Calculated properties

1. N vacancy with added F near the interface of SiO2 on the polar faces of GaN, 1.3 Å into the GaN from interface 1, the Ga face, (0001), of GaN against SiO2: HISS (remark: one site in one model; its depth differs with its charge; the same calculation in HSE06 missed its lab check) +2/0 trap level above the GaN valence band edge 2.52 eV
2. interstitial hydrogen close to the interface between Al$_2$O$_3$ and GaN(0001), 1.3 Å into the GaN from interface 1, the Ga face, (0001), of GaN against Al2O3, bonded to 1 N at charge +1, bonded to 1 Ga at charge -1: HISS (remark: one site in one model; its depth differs with its charge; the same calculation in HSE06 missed its lab check) +1/-1 trap level above the GaN valence band edge 3.05 eV
3. an N vacancy near the interface of Si3N4 on the polar faces of GaN, 1.4 Å into the amorphous Si3N4 from interface 2, the N face, (000-1), of GaN against Si3N4, at a site bonded to 3 Si: TASK (remark: one site in one model; not converged with the cell's size; the same calculation in HSE06 missed its lab check) +1/-1 trap level above the GaN valence band edge 2.34 eV